Simulation summary

* Pt2FeMn (No. 119): PBEsol+SOC density of states within about 0.2 eV of the Fermi level 0.723 states/eV per atom, largest spin moment on one atom 3.491 μB, largest orbital moment on one atom, in size 0.077 μB
* Pb3Sn2Si3 (No. 35): PET-MAD-S 1.6 (machine-learned potential) volume 31.1 Å³/atom
* Ni2BaGe2O7 (No. 139): HSE06 (remark: not the ground state) elastic constant C44 83.08 GPa, largest spin moment on one atom 1.733 μB, Poisson's ratio (Hill average) 0.280, longitudinal speed of sound in a polycrystal 6.911 km/s, transverse speed of sound in a polycrystal 3.821 km/s, elastic Debye temperature 575.6 K
* RhCaSi (No. 129): MACE-MPA-0 (machine-learned potential) volume 19.9 Å³/atom
* CuIn2 (No. 15): optB86b-vdW density of states within about 0.2 eV of the Fermi level 0.335 states/eV per atom
* NbInO4 (No. 12), in the GaNbO4 lattice: HISS theoretical band gap 6.00 eV
* ZnLiAu4Cd2Ba2 (No. 21): PBEsol shear modulus (Hill average) 13.86 GPa, Young's modulus (Hill average) 38.41 GPa, Poisson's ratio (Hill average) 0.386, longitudinal speed of sound in a polycrystal 2.801 km/s, transverse speed of sound in a polycrystal 1.206 km/s, elastic Debye temperature 141.2 K
* ScGeIO6 (No. 149), in the ScPbIO6 lattice: MS1 theoretical band gap 2.02 eV
* HfAu2Al (Fm-3m): HISS density of states within about 0.2 eV of the Fermi level 0.238 states/eV per atom, mean Fermi velocity 10.16 10⁵ m/s
* Zr3SeS (Cmcm): HSE06 energy of formation -1.29 eV/atom
* HfZr2 (P6/mmm), -1% biaxial strain in the (0001) plane: HSE03 (remark: without LO-TO splitting) top optical phonon 160 cm-1
* ZnCd2O3 (Cc): MACE-MPA-0 (machine-learned potential) shear modulus (Hill average) 23.41 GPa, Young's modulus (Hill average) 65.29 GPa, Poisson's ratio (Hill average) 0.394, longitudinal speed of sound in a polycrystal 4.678 km/s, transverse speed of sound in a polycrystal 1.954 km/s, elastic Debye temperature 265.3 K
* HfSnSe2Te2 (C2/m), -1% biaxial strain in the (100) plane: HSE06+D3(BJ) volume 27.0 Å³/atom
* IrTi2 (No. 139): BEEF-vdW elastic Debye temperature 410.3 K
* TiMgN2 (No. 166), ε_biax = +1% in the (0001) plane: PET-OMAD-S (machine-learned potential) volume 9.8 Å³/atom
* Ba3SrS4 (No. 123): SCAN volume 31.7 Å³/atom
* SnBe2GeP4 (No. 82), ε_biax = -1.5% in the (001) plane: PBEsol volume 18.0 Å³/atom
* HfTlS2Cl (No. 11): r2SCAN (remark: doubtful) mean electron mass 0.86 m_e
* Ag4SrBa3Se6 (No. 8), ε_biax = -1% in the (100) plane: r2SCAN (remark: without LO-TO splitting) top optical phonon 175 cm-1
* ZrTaHfSi6 (No. 3), in the HfTaVSi6 lattice: r2SCAN+D3(BJ) density of states within about 0.2 eV of the Fermi level 0.231 states/eV per atom
* LaScPd2 (P4/mmm): PBEsol lowest optical phonon at the zone centre (negative if imaginary) 68.28 cm⁻¹
* TiSiC2 (No. 186): PET-OMAD-S+D3(BJ) (machine-learned potential) elastic constant C44 49.69 GPa, Poisson's ratio (Hill average) 0.322, longitudinal speed of sound in a polycrystal 8.886 km/s, transverse speed of sound in a polycrystal 4.549 km/s, elastic Debye temperature 674.4 K
* GaPt2Mg4Si (No. 187): HSE06 theoretical band gap 0.00 eV
* ScAlN2 (P-4m2), at 6 GPa: r2SCANh theoretical band gap 3.18 eV